r²SCAN run on HfSiO4 (space group I4_1/amd), Mg replacing Hf finished: no. of unpaired electrons for defect charge 0 = 0.0, no. of unpaired electrons for defect charge -1 = 1, no. of unpaired electrons for defect charge -2 = 0.0
r²SCAN run on Al7BN8 (space group Cm), Zr replacing B, alloy with ordered site occupancies (remark: the spin is unsure) finished: no. of unpaired electrons for defect charge +1 = 0.0, no. of unpaired electrons for defect charge 0 = 1, no. of unpaired electrons for defect charge -1 = 0.0, local magnetic moment on the Zr atom in charge state 0, within its PAW sphere = 0.56 Bohr magnetons
r²SCAN run on polar orthorhombic ZrO2, C interstitial (remark: the spin is unsure; a lower state may be missing) finished: no. of unpaired electrons for defect charge +4 = 0.0, no. of unpaired electrons for defect charge +2 = 0.0, no. of unpaired electrons for defect charge 0 = 0.0, no. of unpaired electrons for defect charge -1 = 1, no. of unpaired electrons for defect charge -2 = 0.0, local magnetic moment on the C atom in charge state -1, within its PAW sphere = 0.36 Bohr magnetons
r²SCAN run on hexagonal La2O3, Ta interstitial (remark: the spin is unsure; a lower state may be missing) finished: no. of unpaired electrons for defect charge +5 = 0.0, no. of unpaired electrons for defect charge +3 = 2, no. of unpaired electrons for defect charge +1 = 0.0, local magnetic moment on the Ta atom in charge state +3, within its PAW sphere = 1.01 Bohr magnetons
r²SCAN run on CuAu-ordered GaAlAs2 (space group P-4m2), Mn on Ga's site, an ordered alloy finished: no. of unpaired electrons for defect charge 0 = 4, no. of unpaired electrons for defect charge -1 = 5, local magnetic moment on the Mn atom in charge state 0, within its PAW sphere = 4.05 Bohr magnetons, local magnetic moment on the Mn atom in charge state -1, within its PAW sphere = 4.24 Bohr magnetons
r²SCAN run on α-Si3N4 (space group P31c), Li replacing Si, Wyckoff 6c, CN = 4 (N), d_avg = 1.74 Å finished: no. of unpaired electrons for defect charge +3 = 0.0, no. of unpaired electrons for defect charge +2 = 1, no. of unpaired electrons for defect charge +1 = 0.0, no. of unpaired electrons for defect charge 0 = 1, no. of unpaired electrons for defect charge -1 = 0.0, no. of unpaired electrons for defect charge -2 = 1
r²SCAN run on B-Ta2O5 (space group C2/c), interstitial W (remark: the spin is unsure; a lower state may be missing) finished: no. of unpaired electrons for defect charge +6 = 0.0, no. of unpaired electrons for defect charge +5 = 1, no. of unpaired electrons for defect charge +2 = 0.0, no. of unpaired electrons for defect charge +1 = 1, no. of unpaired electrons for defect charge 0 = 0.0, local magnetic moment on the W atom in charge state +5, within its PAW sphere = 0.72 Bohr magnetons
r²SCAN run on cubic Sc2O3, Mg interstitial (remark: the spin is unsure; a lower state may be missing) finished: no. of unpaired electrons for defect charge +2 = 0.0, no. of unpaired electrons for defect charge +1 = 1, no. of unpaired electrons for defect charge 0 = 0.0, local magnetic moment on the Mg atom in charge state +1, within its PAW sphere = 0.00 Bohr magnetons
r²SCAN run on YAG (Al5Y3O12) (space group Ia-3d), Si replacing Y finished: no. of unpaired electrons for defect charge +1 = 0.0, no. of unpaired electrons for defect charge 0 = 1, no. of unpaired electrons for defect charge -1 = 0.0, local magnetic moment on the Si atom in charge state 0, within its PAW sphere = 0.36 Bohr magnetons
r²SCAN run on alpha-quartz SiO2, Ba replacing Si (remark: the spin is unsure; a lower state may be missing) finished: no. of unpaired electrons for defect charge -2 = 0.0
r²SCAN run on cubic Y2O3, Ca replacing Y, site 8a, first coordination shell 6 × O, average site–O distance 2.28 Å finished: no. of unpaired electrons for defect charge 0 = 1, no. of unpaired electrons for defect charge -1 = 0.0
r2SCAN+rVV10 run on 2H-WS2, Mn replacing W finished: no. of unpaired electrons for defect charge +1 = 0.0, no. of unpaired electrons for defect charge 0 = 1, no. of unpaired electrons for defect charge -1 = 2, no. of unpaired electrons for defect charge -2 = 3, local magnetic moment on the Mn atom in charge state 0, within its PAW sphere = 1.78 Bohr magnetons, local magnetic moment on the Mn atom in charge state -1, within its PAW sphere = 2.12 Bohr magnetons
r2SCAN+rVV10 run on t-Te, F at a substitutional site finished: no. of unpaired electrons for defect charge +1 = 0.0, no. of unpaired electrons for defect charge 0 = 1, no. of unpaired electrons for defect charge -1 = 0.0, local magnetic moment on the F atom in charge state 0, within its PAW sphere = 0.01 Bohr magnetons
r²SCAN run on 4H-SiC (space group P63mc), Ta on Si's site, on the 2a site with 4 C neighbours at a mean 1.88 Å finished: no. of unpaired electrons for defect charge +1 = 0.0, no. of unpaired electrons for defect charge 0 = 1
r²SCAN run on cubic TiSrO3 (space group Pm-3m), Mo replacing Sr (remark: the spin is unsure) finished: no. of unpaired electrons for defect charge +4 = 0.0, no. of unpaired electrons for defect charge +3 = 1, no. of unpaired electrons for defect charge +2 = 2, local magnetic moment on the Mo atom in charge state +3, within its PAW sphere = 0.87 Bohr magnetons, local magnetic moment on the Mo atom in charge state +2, within its PAW sphere = 1.69 Bohr magnetons
r²SCAN run on β-MoSi2 (space group P6222), interstitial Na (remark: a lower state may be missing) finished: no. of unpaired electrons for defect charge +1 = 0.0, no. of unpaired electrons for defect charge 0 = 1, local magnetic moment on the Na atom in charge state 0, within its PAW sphere = 0.00 Bohr magnetons